Simulation summary

Calculations on the (10-10) surface of Hf5As4 (P63/mcm) with DFT-r2SCAN yield a surface energy per unit area of 1.20 J m-2.
Calculations on RuZn2Cl6 (C2/m) with r2SCAN+rVV10 yield an atomic volume of 20.6 A^3/atom.
Calculations on a (10-10)-oriented surface of CuBaSb (P63/mmc) with DFT-r2SCAN yield an E_vac − E_VBM of 3.41 eV.
With DFT-r2SCAN, we obtain for Ce4Os7 (P-3m1) a ρ of 14.48 g/cm^3, a formation energy ΔEcp relative to the most competing phases of 170 meV/atom, a cohesive energy Ec of 6.68 eV/atom and an electronic DOS g(EF) of 1.30 per eV per atom.